- bond scission of adsorbed SiHCl3 that gives SiCl3* and H* on rhodium (100): optB88-vdW//rev-vdW-DF2 (remark: the same calculation in rev-vdW-DF2 missed its lab check; it probably has a faster way to split; the saddle is mainly another motion than the bond's breaking) forward activation barrier from the adsorbed reactant 0.12 eV, transition-state energy relative to the gas-phase reactant -0.58 eV
- reaction ZrHCpCl2* → ZrCpCl2* + H* on Al-terminated D023-ZrAl3(110): r2SCAN+rVV10//rev-vdW-DF2 (remark: the same calculation in rev-vdW-DF2 missed its lab check) forward activation barrier from the adsorbed reactant 0.48 eV
- reaction Ir(MeCp)(chd)* → Ir(MeCp)* + chd* on Ir(211) precovered with 7.7 NH per nm², 1.82 nm² cell, chd: 1,3-cyclohexadiene: rev-vdW-DF2 (remark: this method missed its lab check on clean surfaces' barriers; an adsorbate's ring lies on the surface, and has nearly left its metal; the barrier may be far too high, as the path may not begin at the reactant's lowest pose; a lower path may have been missed; DFT didn't follow the whole path) forward activation barrier from the adsorbed reactant 2.00 eV
- step Mo(acac)3* → Mo(CH3C(O)CC(CH3)O)(acac)2* + H* on the (110) face of molybdenum precovered by 1.1 acetylacetonate adsorbates per nm², 1.75 nm² cell, acac: acetylacetonate: RPBE//rev-vdW-DF2 (remark: the layer rearranges into a higher form than its reference, and a lower one may exist; the search may have missed a lower arrangement of the layer) forward activation barrier from the adsorbed reactant 0.34 eV, transition-state energy relative to the gas-phase reactant -0.14 eV, E_TS(covered) − E_TS(clean), both relative to the gas phase 1.22 eV
- RuF5* → RuF4* + F* on Ru(0001) precovered with 4.9 C2H5/nm², 1.02 nm² cell: optB88-vdW//rev-vdW-DF2 (remark: the same calculation in rev-vdW-DF2 missed its lab check on clean surfaces' barriers; the layer rearranges into a higher form than its reference, and a lower one may exist; the layer has a lower arrangement that the search missed; the search may have missed a lower arrangement of the layer; further bonds break past the saddle) forward activation barrier from the adsorbed reactant 0.23 eV
- reaction Al(N(CH3)2)3* → Al(N(CH3)2)2* + N(CH3)2* on Al/Ni-terminated NiAl(110) precovered with 21.9 Ni per nm², 1.64 nm² cell: RPBE//rev-vdW-DF2 (remark: may include the slab's own magnetism; the program warned about an electronic state) forward activation barrier from the adsorbed reactant 0.30 eV, transition-state energy relative to the gas-phase reactant -1.22 eV, E_TS(covered) − E_TS(clean), both relative to the gas phase -1.11 eV
- splitting of CH3CH(CH)NCHCNC(CH3)CH3* into CH3C(CH3)NCCHN* + CH3CHCH* on the mixed cobalt/silicon-terminated CoSi2(110) surface: rev-vdW-DF2 (remark: this method missed its lab check) forward activation barrier from the adsorbed reactant 0.73 eV
- the reaction HfH(NH2)CpCl* → HfH(NH2)(Cp)* + Cl* on Hf/N-terminated HfN(100): optB88-vdW//rev-vdW-DF2 (remark: the same calculation in rev-vdW-DF2 missed its lab check) forward activation barrier from the adsorbed reactant 0.36 eV
- surface reaction CH3CCHC(CH3)O* → CH3C(O)CHCCH2* + H* over η2-CuAl(001) (Al/Cu termination, b < c < a setting): r2SCAN+rVV10//rev-vdW-DF2 (remark: the same calculation in rev-vdW-DF2 missed its lab check) forward activation barrier from the adsorbed reactant 0.75 eV
- the reaction Al(C2H5)2F* → Al(C2H5)F* + C2H5* on Al/Ru-terminated RuAl(110): optB88-vdW//rev-vdW-DF2 (remark: the same calculation in rev-vdW-DF2 missed its lab check) forward activation barrier from the adsorbed reactant 0.05 eV, transition-state energy relative to the gas-phase reactant -1.96 eV
- the reaction SiH4* → SiH3* + H* on Si-terminated MnP-type RhSi(011) (axes b < a < c) precovered with 8.8 Cl per nm², 1.58 nm² cell: rev-vdW-DF2 (remark: this method missed its lab check on clean surfaces' barriers; the saddle is mainly another motion than the bond's breaking) forward activation barrier from the adsorbed reactant 0.30 eV, E_a,rev (from separately adsorbed products) 1.35 eV
- CH3* → CH2* + H* reaction on CH3-precovered (5.2 CH3/nm²) NiSi(111) with Ni/Si termination, 1.16 nm² cell: optB88-vdW//rev-vdW-DF2 (remark: the same calculation in rev-vdW-DF2 missed its lab check on clean surfaces' barriers) forward activation barrier from the adsorbed reactant 0.83 eV, E_TS(covered) − E_TS(clean), both relative to the gas phase 0.47 eV